The (01-11) facet of Ag₂InGaO₄ (space group P-3m1) (outermost layer half a layer of Ga, subsurface O) was studied in DFT-r2SCAN, where its specific surface energy equals 0.95 J m⁻².

Within DFT-r2SCAN, the (1 0 1) facet of Ca₂PdZn₂ (space group Immm) (outermost layer half a layer of Zn, subsurface Ca) is found to have a specific surface energy of 0.93 J m⁻².

Within DFT-r2SCAN, the (1 1 0) facet of MnAu₂ (space group I4/mmm) (outermost layer MnAu₂, subsurface MnAu₂) is found to have a specific surface energy of 1.04 J m⁻².

The (0 0 1) facet of YbIrIn₅ (space group P4/mmm) (outermost layer half a layer of Ir, subsurface 2 In) was studied in DFT-r2SCAN, where its specific surface energy equals 1.11 J m⁻².

The (1 0 0) facet of rock-salt zinc monoxide (outermost layer ZnO, subsurface ZnO) was studied in DFT-r2SCAN, where its specific surface energy equals 0.85 J m⁻².

Within DFT-r2SCAN, the (0 0 1) facet of YAu₂Si₂ (space group I4/mmm) (outermost layer half a layer of Au, subsurface Si) is found to have a specific surface energy of 1.03 J m⁻².

The (001) surface of Ba3Ag4Au2 (space group C2/m) (ending in Ag over Ba) was studied in DFT-r2SCAN, where its specific surface energy equals 0.54 J m⁻².

The (0 0 1) facet of cupric triflate (space group P-1) (outermost layer 2 F, subsurface F) was studied in r2SCAN+rVV10, where its specific surface energy equals 0.09 J m⁻².

The (10-10) facet of beta′-Mg₉Si₅ (outermost layer half a layer of Si, subsurface 3 Mg) was studied in DFT-r2SCAN, where its specific surface energy equals 1.10 J m⁻².

The (01-12) facet of rhombohedral divanadium trioxide (outermost layer O, subsurface V) was studied in DFT-r2SCAN, where its specific surface energy equals 1.38 J m⁻².

Within DFT-r2SCAN, the (001) surface of DyPdGa2 (space group Cmcm) (ending in Ga over DyPd) is found to have a specific surface energy of 1.48 J m⁻².

Within r2SCAN+rVV10, the (010) surface of SnGe3Te4 (space group Pmn21) (ending in Ge over SnTe4) is found to have a specific surface energy of 0.31 J m⁻².

Within DFT-r2SCAN, the (20-1) surface of CaBi2O4 (space group C2/m) (ending in BiO over O) is found to have a specific surface energy of 0.41 J m⁻².

Within DFT-r2SCAN, the (1 1 -1) facet of M'-type thulium orthotantalate (outermost layer O, subsurface 2 O) is found to have a specific surface energy of 1.03 J m⁻².

The (10-11) facet of strontium digallide (space group P6/mmm) (outermost layer Ga, subsurface Sr) was studied in DFT-r2SCAN, where its specific surface energy equals 0.83 J m⁻².

The (112) surface of CuAu-ordered Ga2AsP (space group P-4m2) (ending in Ga2AsP over Ga2AsP) was studied in DFT-r2SCAN, where its specific surface energy equals 0.80 J m⁻².